DFT results

[RPBE//r2SCAN+rVV10] fluorinated rutile SnO2 (110) facet with 9.3 × 10¹⁴ F atoms/cm², reaction Sn* + 4 F* + 2 CH4(g) → Sn vacancy + SnF2(CH3)2(g) + 2 HF(g) at a top Sn atom (originally bonded to 5 O and 1 F), 1.29 nm² cell (remark: r2SCAN+rVV10 missed its lab check on which materials etch; sensitive to the slab's thickness): overall energy of reaction per atom etched = 3.66 eV
[r2SCAN-D4//ωB97X-D3(BJ)] gas-phase dissociative ionization e⁻ + HfCl3(OEt) → HfCl3⁺ + OEt + 2 e⁻ (remark: not checked against measurements; a structure keeps a stray imaginary mode): E_th (thermochemical, 0 K) = 12.96 eV
[DD-RSH-CAM] Si2ON2 (space group Cmc21), interstitial Ti (remark: a lower state may be missing; a further charge may be stable; this method missed its lab check): highest stable defect charge state = 3 e
[rev-vdW-DF2] reaction cyclo[CCCHCHCH]* → CHCHCHCC* on Al-terminated θ-CuAl2(001): TS bond distance of the cleaving C–C bond = 2.36 Å, magnitude of the imaginary frequency at the transition state in the rigid-slab approximation = 347 cm^-1, net Bader charge of the adsorbate at the transition state = -2.65 e, ZPVE correction to the forward barrier height = -0.10 eV
[rev-vdW-DF2] MoBr4 adsorbed on Si-terminated Mo3Si(110): ΔZPE_ads = 0.02 eV, net adsorbate charge (Bader partitioning of the electron density) = -1.08 e, Δφ on adsorption at 1.35 nm² per adsorbate = 0.26 eV, maximum harmonic vibrational wavenumber of the adsorbate = 226 cm^-1
[r2SCAN] InGaZnO4 in the amorphous phase, Ga atom (neighbours O at 1.77, 1.79 and 1.88 Å; nearest metal Zn at 2.94 Å; 1.78 Å from the defect) at an O vacancy (charge +1; the missing O was bonded to 2 Ga and 1 Zn; nearest metals Ga at 1.8 Å, Ga at 1.8 Å, Zn at 2.4 Å, Ga at 3.9 Å and In at 3.9 Å) (remark: not checked against measurements; a learned potential made the glass; this method's Ga and In couplings were 30 to 70% too small in two measured radicals; the isotropic part lacks core polarization; this form is never the stable one in HSE06): ⁶⁹Ga isotropic hyperfine coupling constant = 578 MHz, principal hyperfine parameter A_ii(⁶⁹Ga), smallest by absolute value = 527 MHz, ⁶⁹Ga HFC tensor principal value of intermediate magnitude = 531 MHz, largest-magnitude principal component of the gallium-69 hyperfine interaction = 675 MHz
[PBEsol ΔSCF on r2SCAN geometries] alpha-Al2O3 (space group R-3c), Al vacancy, charge -3, atom: O with 3 Al at 1.76 to 1.85 Å, 2.1 Å from the defect (remark: such values missed their lab check): O 1s core-level shift relative to the perfect crystal = -1.96 eV
[ωB97M-V//r2SCAN+rVV10] amorphous Si3N4 surface with 4.3 NH2 nm⁻² and 4.3 NH nm⁻², tricarbonyl(trimethylenemethane)ruthenium adsorbed on a full inhibitor layer of butyltrihydroxysilane (bound by Si(nBu)(OH)3 + NH2* → SiC4H11O3* + NH3; 3.4 per nm²), less one molecule per cell,, 1.16 nm² cell (remark: not checked against measurements; one patch of a glass that a learned potential made; the reference layer relaxed to a lower form; the slab has a lower form): adsorption energy for molecular (undissociated) adsorption, negative if favourable = -0.80 eV
[r2SCAN molecular dynamics] H-terminated Si(100)-(2×1) (one H per dimer atom), recoil ejection of Si from the surface, kick along the outward normal to the Si atom, which has 4 Si-Si bonds to the surface and lies 2.61 Å below the highest atom, 1.18 nm² cell at 0 K, one trajectory after a recoil of 12.36 eV: Si kinetic energy perpendicular to the surface at 5.97 fs = 10.77 eV, Si kinetic energy perpendicular to the surface at 12.64 fs = 7.94 eV, Si kinetic energy perpendicular to the surface at 18.95 fs = 6.39 eV, Si kinetic energy perpendicular to the surface at 27.7 fs = 5.27 eV, Si kinetic energy perpendicular to the surface at 36.4 fs = 4.55 eV, Si kinetic energy perpendicular to the surface at 46.03 fs = 3.72 eV
[optB88-vdW] NO/C54-TiSi2(001) adsorption system with a bare substrate, coverage 0.64 per nm², intact (remark: not checked against measurements; the thin slab distorts; the surface is metastable, as it has a lower form; at best metastable, as a reacted form is lower in r2SCAN+rVV10): adsorption energy, defined as E(adsorbate/surface) − E(surface) − E(free adsorbate) = -3.74 eV
[r2SCAN+rVV10//rev-vdW-DF2] CoH(PF3)4 adsorbed on Co/Si-terminated CoSi(100) (remark: the same calculation in rev-vdW-DF2 missed its lab check on binding energies; the slab's lower magnetic state isn't used): harmonic Gibbs free energy of adsorption at 10 Pa and 200 °C = 0.50 eV, harmonic Gibbs free energy of adsorption at 10 Pa and 300 °C = 0.77 eV, harmonic Gibbs free energy of adsorption at 10 Pa and 400 °C = 1.05 eV
[r2SCAN] amorphous In-Ga-Zn oxide (In:Ga:Zn = 1:3:2), O atom (bonded to 1 In, 1 Ga and 2 Zn; 2.97 Å from the defect) at an O vacancy (charge 0; the missing O was bonded to 1 Ga and 3 Zn; nearest metals Zn at 1.4 Å, Ga at 1.6 Å, Zn at 2.0 Å, Zn at 2.0 Å and Ga at 3.1 Å) (remark: such values missed their lab check; a learned potential made the glass): ¹⁷O QCC (C_Q) = -2.86 MHz, quadrupole asymmetry parameter η = 0.18
[ωB97X-D3(BJ)] gaseous SiHF, name: fluorosilylene: q_Hirshfeld(Si) = 0.32 e, q_Hirshfeld(H) = -0.11 e, q_Hirshfeld(F) = -0.21 e
[r2SCAN+rVV10//rev-vdW-DF2] Cu(111) with adsorbed cyclo-CH(O)CHCHCHCH (remark: the same calculation in rev-vdW-DF2 missed its lab check): formation energy (gas-phase references: H2O, CH4, H2) = 6.85 eV
[r2SCAN+rVV10//rev-vdW-DF2] Ir(acac)(CO) adsorbed on the Ir(211) surface, acac: acetylacetonate (remark: the same calculation in rev-vdW-DF2 missed its lab check): ΔE_f [Ir(s), CH4(g), H2O(g), H2(g) reference] = 4.92 eV
[scalar-relativistic CCSD(T)] isolated system of one neutral selenium atom and one neutral niobium atom, lowest electronic state found, relative to the separate atoms (remark: not checked against measurements): pair interaction energy at an interatomic distance of 1.6 Å = 8.941 eV, pair interaction energy at an interatomic distance of 1.8 Å = -0.016 eV, pair interaction energy at an interatomic distance of 2 Å = -3.684 eV
[scalar-relativistic r2SCAN] isolated system of one neutral rhodium atom and one neutral xenon atom, lowest electronic state found: ε_HOMO(R = 2.4 Å) = -3.88 eV, ε_HOMO(R = 2.6 Å) = -3.59 eV
[scalar-relativistic MP2] an isolated pair of neutral V and Y atoms, lowest electronic state found, relative to the separate atoms (remark: not checked against measurements; less sure, as one determinant describes the pair poorly; far from CCSD(T), as second order isn't enough): pair interaction energy at an interatomic distance of 1.8 Å = -0.787 eV
[r2SCAN+rVV10] wurtzite GaN with Sc on 41.7% of the cation sites, stress-free, one quasi-random Ga28Sc20N48 cell, single domain (remark: this method missed its lab check): piezoelectric tensor component d33 = 19.5 pm/V, piezoelectric tensor component d31 = -7.4 pm/V, piezoelectric tensor component d15 = -3.1 pm/V, effective d33,f of a film clamped by its substrate, along c = 9.93 pm/V
[harmonic transition-state theory on rev-vdW-DF2] reaction NiCp(NO)* → Ni(NO)* + (Cp)* on Ni-terminated δ-Ni2Si(100) (axes b < a < c) (remark: this method missed its lab check on barriers): decadic logarithm of the forward rate coefficient in s⁻¹ at 200 °C = 1.6, decadic logarithm of the forward rate coefficient in s⁻¹ at 300 °C = 3.7, decadic logarithm of the forward rate coefficient in s⁻¹ at 400 °C = 5.1, log10 of the reverse rate constant in s⁻¹ at 300 °C, per site at unit coverages = 4.0, log10 of the reaction probability per gas-surface collision at 300 °C = 0.0
[r2SCAN+rVV10] hydroxylated m-HfO2(-111) (2.3 terminal OH nm⁻², 2.3 bridging OH nm⁻²), reaction O-H* + Hf(NEtMe)4 → O-Hf(NEtMe)3* + HNEtMe (first ligand exchange), 1.31 nm² cell (remark: this method missed its lab check on barriers; a lower path may exist): forward reaction barrier from the adsorbed state = 0.18 eV, transition-state energy relative to the separated reactants = -2.46 eV, E_a,rev (from adsorbed products) = 0.78 eV
[HSE06] ZrHg3 (space group Pm-3m), r2SCAN structure (remark: the lattice has imaginary phonons at 295 K in one or more functionals): ρλ at constant λ = 11.9 ×10⁻¹⁶ Ω m²
[r2SCAN+rVV10] wurtzite GaN with Be on 12.5% of the cation sites and Sn on 12.5% of the cation sites, stress-free, one quasi-random Ga36Be6Sn6N48 cell: mean Born effective charge of gallium at right angles to the c axis = 2.64 e, average Born effective charge of Ga, ∥ c = 2.78 e, mean Born effective charge of tin at right angles to the c axis = 3.26 e, average Born effective charge of Sn, ∥ c = 3.56 e, mean Born effective charge of beryllium at right angles to the c axis = 1.86 e, average Born effective charge of Be, ∥ c = 1.95 e
[RPBE ΔSCF on r2SCAN+rVV10 geometries] Mo(110), with half a layer of O in threefold hollows (2×1), surface Mo atom (bonded to O and 10 Mo, and to Cl of the adsorbate; 1.1 Å below the adsorbate-free surface's top heavy atom) beside intact adsorbed SiMe3Cl, coverage 0.89 per nm² (remark: its lab check passed, but had no case like this; at best metastable, as a reacted form is lower): Mo 3d5/2 core-level binding energy relative to E_F (calibrated against one experimental peak) = 228.07 eV, binding energy offset of the molybdenum 3d5/2 photoemission peak from the substrate's own peak = 0.17 eV
[PBE0-D3(BJ)//ωB97X-D3(BJ)] gas-phase dissociative electron attachment e⁻ + tBuF → CH3CFCH3⁻ + CH3, parent molecule: tert-butyl fluoride (remark: not checked against measurements): E_th (thermochemical, 0 K) = 3.68 eV
[transition-state theory on r2SCAN-D4//PBE0-D3(BJ)] gas-phase reaction Si(NHiPr)(OMe)3 → SiH(OMe)3 + HN=CMe2 (remark: not checked against measurements): log10(k∞/s⁻¹) at 200 °C = -19.1, log10(k∞/s⁻¹) at 300 °C = -13.5, log10(k∞/s⁻¹) at 400 °C = -9.6
[RPBE] Al1 Ru1 (space group Pm-3m), in biaxial tension in (110), equal strains in the plane, free along its normal: in-plane Cauchy stress (σ_1 + σ_2)/2 under 0.8% biaxial strain = 2.88 GPa, in-plane Cauchy stress (σ_1 + σ_2)/2 under 2% biaxial strain = 6.76 GPa, in-plane Cauchy stress (σ_1 + σ_2)/2 under 4% biaxial strain = 12.2 GPa, in-plane Cauchy stress (σ_1 + σ_2)/2 under 6% biaxial strain = 16.3 GPa
[PBE0-D3(BJ)//ωB97X-D3(BJ)] Cl⁻ production by DEA to gas-phase OsO2Cl with OsO2 as the neutral fragment (remark: not checked against measurements): E_th (thermochemical, 0 K) = 0.62 eV
[RPBE-D3//r2SCAN+rVV10] Si2H6 on bare beta-Ga2O3(010), coverage 0.73 per nm², reacted: split into Si2H5 (on O) and H (on Ga), 1 Si-H bond opened (remark: not checked against measurements; the surface is metastable, as it has a lower form; other products may be lower): reactive adsorption energy relative to the gas-phase molecule (negative = exothermic) = -2.18 eV
[optB88-vdW//PBE0-D3(BJ)] gas-phase reaction Al(N(CH3)2)2(hfac) → AlH(N(CH3)2)(hfac) + CH3NCH2, hfac: hexafluoroacetylacetonate (remark: not checked against measurements): molar enthalpy of reaction at 298 K = 155.5 kJ/mol
[PBE0-D3(BJ)//ωB97X-D3(BJ)] the gas-phase dissociative electron attachment e⁻ + AsF3 → AsF2⁻ + F (remark: not checked against measurements): E_th (thermochemical, 0 K) = 3.76 eV
[transition-state theory on rev-vdW-DF2//r2SCAN+rVV10] bare (0001) face of ruthenium, (ethylcyclopentadienyl)(pyrrolyl)ruthenium adsorbed on a full inhibitor layer of aniline (bound by aniline → C6H6N* + ½ H2; 1.9 per nm²), 1.57 nm² cell (remark: not checked against measurements; the inhibitors move aside, over an unknown barrier; with estimated vibrations): Arrhenius activation energy of molecular desorption at 250 °C = 1.65 eV, log10(k_des/s⁻¹) for molecular desorption at 150 °C = -1.2, log10(k_des/s⁻¹) for molecular desorption at 250 °C = 2.5, log10(k_des/s⁻¹) for molecular desorption at 350 °C = 5.1